Simulation summary

Calculations on Cs2P3 (Fddd) with r2SCAN+rVV10 yield an n-type DOS effective mass of 3.4 m_e, an effective conduction band density of states (300 K) of 1.6e+20 cm⁻³, an energy separation to the next conduction band of 0.01 eV, an effective mass of holes of 4.5 m_e, a hole density-of-states effective mass of 9.3 m_e and an effective DOS N_v (T = 300 K) of 7.1e+20 cm⁻³.